Calculated properties

amorphous Al3O3N, reaction Al-O + HCl → Al-Cl + H-O of one molecule with one Al-O bond, at one 1.72 Å bond picked as typical, with the attacked Al bonded to 3 O and 1 N, and the leaving O to 3 Al at angles of 109° and 144° to the bond, in the product
functional: r²SCAN+rVV10
remark: a learned potential made the glass; other bonds change too; the molecule falls apart with no barrier; the attacked bond doesn't fully break
QTAIM charge of the attacked Al center: 2.47 e
Bader charge on the leaving O atom: -1.52 e
Bader charge of the chlorine from the molecule: -0.89 e
Bader effective charge of the H atom that undergoes transfer: 0.63 e